According to r2SCAN, O<sub>8</sub>PbZr<sub>3</sub> (I-42m, no. 121) has a dimensionless Fröhlich coupling strength for electrons of 2.65, an electron-polaron binding energy E<sub>b</sub> of 155 meV, a polaronic electron mass of 1.6 m_0 and a mean longitudinal optical phonon energy of 56 meV.

At the r2SCAN level, AlCuLa<sub>2</sub>S<sub>5</sub> (Cmc2<sub>1</sub>, no. 36) shows a dimensionless Fröhlich coupling strength for electrons of 1.63, an electron-polaron binding energy E<sub>b</sub> of 54 meV, a polaronic electron mass of 1.1 m_0, a Fröhlich α (holes) of 1.84, a polaron binding energy for holes of 62 meV and a polaron-renormalised hole mass of 1.5 m_0.

According to r2SCAN, K<sub>2</sub>O<sub>14</sub>Te<sub>2</sub>U<sub>3</sub> (P-1, no. 2) has a dimensionless Fröhlich coupling strength for electrons of 20.5, a Fröhlich α (holes) of 7.12 and a mean longitudinal optical phonon energy of 42 meV.

At the r2SCAN+rVV10 and r2SCAN level, AgBaLaS<sub>3</sub> (Cmcm, no. 63) shows a dimensionless Fröhlich coupling strength for electrons of 2.09, an electron-polaron binding energy E<sub>b</sub> of 63 meV, a polaronic electron mass of 1.2 m_0, a Fröhlich α (holes) of 2.15, a polaron binding energy for holes of 65 meV and a polaron-renormalised hole mass of 1.3 m_0.

According to r2SCAN, caesium pentafluorotellurate(IV) (Pnma, no. 62) has a dimensionless Fröhlich coupling strength for electrons of 7.40, a Fröhlich α (holes) of 24.4 and a mean longitudinal optical phonon energy of 26 meV.

At the r2SCAN+rVV10 and r2SCAN level, IOF3 (P212121) shows a dimensionless Fröhlich coupling strength for electrons of 3.73, an electron-polaron binding energy E<sub>b</sub> of 185 meV, a polaronic electron mass of 2.3 m_0, a Fröhlich α (holes) of 5.18, a polaron binding energy for holes of 263 meV and a mean longitudinal optical phonon energy of 47 meV.

According to r2SCAN+rVV10 and r2SCAN, 6R-lead diiodide has a dimensionless Fröhlich coupling strength for electrons of 2.27, an electron-polaron binding energy E<sub>b</sub> of 30 meV, a polaronic electron mass of 0.65 m_0, a Fröhlich α (holes) of 3.68, a polaron binding energy for holes of 51 meV and a polaron-renormalised hole mass of 2.4 m_0.

At the r2SCAN level, ClO<sub>4</sub>TmW (P-1, no. 2) shows a dimensionless Fröhlich coupling strength for electrons of 4.01, an electron-polaron binding energy E<sub>b</sub> of 202 meV, a polaronic electron mass of 4.3 m_0, a Fröhlich α (holes) of 5.20, a polaron binding energy for holes of 265 meV and a mean longitudinal optical phonon energy of 48 meV.